First-principles data

compound & functional & work of interfacial separation [J/m²] & closest atomic contact across the interface [Å] & work function difference (film minus the substrate) [eV] \\
\hline
BaAg$_{5}$ (11$\bar{2}$1) covered by TiSi (110) & r²SCAN+rVV10 & 1.76 & 2.54 & 0.767 \\